DFT results

| formula | space group | case | method | remark | result |
|---|---|---|---|---|---|
| pair of neutral I and Bi atoms in vacuum | - | lowest electronic state found, relative to the separate atoms | scalar-relativistic r²SCAN | not checked against measurements | V(r = 0.4 Å) 9323.7 eV; V(r = 0.45 Å) 6570.8 eV; V(r = 0.5 Å) 4793.3 eV; V(r = 0.6 Å) 2698.7 eV; V(r = 0.7 Å) 1580.8 eV; V(r = 0.8 Å) 974.4 eV |
| diamond (C) | - | substitutional Ga dopant, net spin 2 μB at charge +1 and 1 μB at charge 0 | r2SCAN | the carrier changes its orbital on the way; one charge would lose its carrier to a band; from an extrapolated curve; such barriers missed their lab check, and real ones can be far lower | height of the crossing point above the initial-state minimum in the configuration coordinate diagram, hole capture at q = 0 0.08 eV |
| α-Al<sub>2</sub>O<sub>3</sub> (0001) (hydroxylated, bridging OH: 15.3 nm⁻²) | - | C atom (in C4H12NSi; bonded to 3 H and N; one of 2 alike) of the adsorbed product of the step O-H* + SiMe2(NMe2)2 → O-SiMe2(NMe2)* + HNMe2, coverage 0.73 per nm² | r²SCAN on r²SCAN+rVV10 geometries | the product may have lower forms | C Bader charge (ground state) 0.35 e; final-state Bader charge of C, including the core-hole charge -0.76 e; screening electrons gained by the adsorbate with the core hole (Bader count, which overstates charge transfer) 0.09; initial-state C 1s CLS range over like atoms (max − min) 0.09 eV |
| orthorhombic LiSrGe<sub>2</sub> | Pnma | r2SCAN structure, axes b < a < c | r²SCAN+SOC | - | resistivity–mean free path product for transport along a, constant-λ approximation 25.1 ×10⁻¹⁶ Ω m²; resistivity–mean free path product for transport along b, constant-λ approximation 22.0 ×10⁻¹⁶ Ω m²; c-axis ρ₀λ figure of merit in the constant-mean-free-path approximation 116 ×10⁻¹⁶ Ω m²; ρλ (constant λ, from direction-averaged σ) 31.9 ×10⁻¹⁶ Ω m² |
| surface reaction CH<sub>2</sub>CHCHCH<sub>2</sub>O(ads) + O(ads) → CH<sub>2</sub>CHCHCHO(ads) + OH(ads) on Rh(111) | - | - | harmonic transition-state theory on RPBE//rev-vdW-DF2 | a lower path, on which other bonds change too, may exist; only an estimate, as no saddle converged | log10 of the forward rate coefficient in s⁻¹ per surface site at 200 °C, for unit coverages of the reactants 1.3; log10 of the forward rate coefficient in s⁻¹ per surface site at 300 °C, for unit coverages of the reactants 3.4; log10 of the forward rate coefficient in s⁻¹ per surface site at 400 °C, for unit coverages of the reactants 5.0; log10(k<sub>rev</sub>/s⁻¹) at 300 °C, per site at unit coverages 0.3 |
| Cd adatom on free-standing 1H-WS<sub>2</sub> monolayer with a W monovacancy | - | where it lands | r²SCAN+rVV10 | - | electrons lost by Cd according to Bader charge analysis 0.92 e; Hirshfeld spin moment of Cd 0.06 Bohr magnetons; total spin moment M<sub>tot</sub> 2 Bohr magnetons; shortest cadmium–sulfur distance 2.61 Å; shortest cadmium–tungsten distance 3.26 Å |
| SiOCH, modeled as methylated amorphous SiO<sub>2</sub> with 2.8 Si-CH<sub>3</sub> and 1.4 OH per nm² | - | reaction O-[C4H12NSi]* + Ru(acac)3 → O-Ru(acac)2* + [C4H12NSi]acac (Ru(acac)3 = tris(acetylacetonato)ruthenium) at a full inhibitor layer of bis(dimethylamino)dimethylsilane (bound by SiMe2(NMe2)2 + H* → SiC4H12N* + C2H7N; 0.7 per nm²), 1.45 nm² cell | r²SCAN+rVV10 | one patch of a glass that a learned potential made; the slab may have a lower form | shorter reacting Si–O bond distance at the saddle point 1.82 Å; max of the two reacting Si-O distances at the TS 1.91 Å; reacting Ru-O distance at the transition state, shortest of 3 2.02 Å; reacting Ru-O distance at the transition state, longest of 3 2.95 Å |
| H⁻ formation from gaseous SnH<sub>3</sub>(NiPr<sub>2</sub>) by electron-induced ion-pair dissociation, leaving SnH<sub>2</sub>(NiPr<sub>2</sub>)⁺ | - | - | ωB97M-V//ωB97X-D3(BJ) | not checked against measurements | thermodynamic threshold energy at 0 K 8.62 eV |
| tetragonal-phase (P4mm) BaTiO<sub>3</sub>(001) with NiO<sub>2</sub>-terminated LaNiO<sub>3</sub>(001) top and bottom contacts shorted together | - | 17 cation planes thick, ending in BaO, cubic perovskite LaNiO3 strained to fit the film, abrupt single-domain model | RPBE on r²SCAN+rVV10 geometries | the same calculation in HSE06 missed its lab check; sensitive to spin; a band edge is near the Fermi level in r2SCAN+rVV10, so carriers may spill into the film | n-type Schottky barrier with polarisation pointing away from the interface 1.75 eV; electron Schottky barrier height with polarization pointing toward the interface 1.18 eV; hole injection barrier at the electrode from which the polarization points away 0.14 eV; hole barrier height for polarization directed toward the interface 0.71 eV |
| rhombohedral ZnInGaO<sub>4</sub> | R3m | substitutional Er impurity at the In site, ordered model, neutral, 1e20 defects/cm³, averaged over directions | PBEsol (partly with r²SCAN force constants) + T-matrix and Boltzmann transport | the same calculation in r2SCAN missed its lab check; the real, disordered material conducts heat much less well | lattice thermal conductivity (LTC) at T = 200 K 35.0 W/(m K); lattice thermal conductivity (LTC) at T = 400 K 15.0 W/(m K); lattice thermal conductivity (LTC) at T = 600 K 9.52 W/(m K) |
| P21/c monoclinic phase of ZrO<sub>2</sub> with Sc dopants at 6.25% of cation sites and charge-neutralizing O vacancies at 1.56% of sites | - | clamped to the polar phase's (111) plane at +2% biaxial strain, in its own lowest orientation, one quasi-random Zr30Sc2O63 cell | r²SCAN+rVV10 | not checked against measurements | energy relative to the polar orthorhombic Pca2_1 film -6.6 meV per formula unit |
| 180° DW on (11-20) in wurtzite-type ZnO | - | the armchair inversion boundary, at -1% biaxial strain across the polar axis | HSE06 on r²SCAN+rVV10 geometries | not checked against measurements; small changes of the gap are unreliable | calculated band gap E<sub>g</sub> (of a single domain, on the supercell's k-mesh) 2.52 eV; calculated band gap E<sub>g</sub> (with the walls, on the supercell's k-mesh) 2.53 eV; VBM shift relative to a single domain 0.03 eV; conduction band offset relative to a single domain 0.04 eV |